- an N vacancy near the interface of Al2O3 on Al0.25Ga0.75N(0001), 1.5 Å into the Al0.25Ga0.75N from interface 1, the Ga face, (0001), of Al0.25Ga0.75N against Al2O3: DFT-HSE06 (remark: one site in one model; a metastable level; the defect moves or rebonds away from this site; a lower state of another sort isn't counted; this method missed its lab check) +3/+2 CTL relative to the Al₀.₂₅Ga₀.₇₅N VBM 1.67 eV